DFT results

* molybdenum selenide MoSe2, free-standing 2D crystal: DFT (PBE) calculated minimum direct energy gap 1.557 eV
* ScBiSe2Te, free-standing 2D crystal, bilayer, 180° twist, Te on top of Sc: DFT-LDA (remark: doubtful: the gap is so narrow that the bands may be crossed or inverted) calculated minimum direct energy gap 0.355 eV
* ordered In0.5Ga0.5S0.5Se0.5, free-standing 2D crystal: HSE06+D3(BJ) calculated minimum direct energy gap 2.887 eV
* ordered In0.5Ga0.5Te, free-standing 2D crystal, double layer, interlayer rotation 180°, Te–Te eclipsed across the interface: PBE+D3(BJ) calculated minimum direct energy gap 1.186 eV
* Bi2S3, sheet: r2SCAN+D3(BJ) calculated minimum direct energy gap 1.782 eV
* indium telluride InTe, free-standing 2D crystal, parallel bilayer, Te-on-In stacking: DFT (PBEsol) calculated minimum direct energy gap 1.055 eV
* BiSbSeTe2, free-standing 2D crystal, 2L, parallel orientation, Te eclipsing Te: HSE06 hybrid DFT calculated minimum direct energy gap 1.064 eV
* ordered In0.5Ga0.5S, free-standing 2D crystal, parallel-stacked bilayer with S directly above non-interfacial S: HSE06+D3(BJ) calculated minimum direct energy gap 2.274 eV
* Ge2Sb2S5, free-standing 2D crystal, bilayer, 180° twist, S above subsurface S: rev-vdW-DF2 calculated minimum direct energy gap 0.486 eV
* platinum oxide PtO2, free-standing 2D crystal: DFT-LDA calculated minimum direct energy gap 2.269 eV
* ordered AlSe0.5S0.5, free-standing 2D crystal, parallel bilayer, Se-on-S stacking: BLYP+D3 calculated minimum direct energy gap 2.716 eV
* molybdenum sulfide MoS2, free-standing 2D crystal, two monolayers stacked with a 180° twist, sulfur over hollow sites: LDA+SOC calculated minimum direct energy gap 1.685 eV
* molybdenum telluride MoTe2, free-standing 2D crystal: DFT-LDA calculated minimum direct energy gap 1.210 eV
* HfSe2, sheet: LDA (VWN) calculated minimum direct energy gap 1.329 eV
* indium selenide InSe, free-standing 2D crystal, double layer, interlayer rotation 180°, Se–Se eclipsed across the interface: HSE06 hybrid DFT calculated minimum direct energy gap 2.035 eV
* indium sulfide InS, free-standing 2D crystal, two monolayers stacked with a 180° twist, sulfur over hollow sites: DFT (PBE) calculated minimum direct energy gap 1.382 eV